At the r²SCAN+rVV10//rev-vdW-DF2 level, the CH₂C + O → CHC + OH reaction with all species adsorbed on Ru(10-11) (remark: not checked against measurements) shows a reaction energy (each species adsorbed separately) of 0.19 eV. At the rev-vdW-DF2 level, the N₂H₄ + F → NH₂NH + HF reaction with all species adsorbed on Mo(111) (remark: not checked against measurements) shows a reaction energy (each species adsorbed separately) of 0.36 eV.